Calculated properties

Crystal	Case	Method	Remark	C_Q(¹⁷O) [MHz]	EFG asymmetry parameter η
amorphous InGaZnO4 of low density (5.24 g/cm³)	O atom (bonded to 1 Ga and 2 Zn; 3.13 Å from the defect) at interstitial H (charge -1; as H on metal; nearest metals Zn at 1.6 Å, Zn at 1.8 Å, Zn at 3.3 Å, Ga at 3.4 Å and Ga at 3.7 Å)	DFT-r2SCAN	such values missed their lab check; a learned potential made the glass; usually not the lowest form at this charge	4.71	0.21